Simulation summary

Calculations on CuInGeS4 (I-4) (on the lattice of CuInSiS4) with r²SCAN yield a lowest ω$_{opt}$(Γ) (< 0 if imaginary) of 85.24 1/cm, a mean electronic dielectric constant ε$_{∞}$ of 6.702 and a directionally averaged long-wavelength refractive index of 2.589. With MS-B86bl, we obtain for SrMgAu$_{2}$ (P4/mmm) a V/N of 22.9 Å3/atom.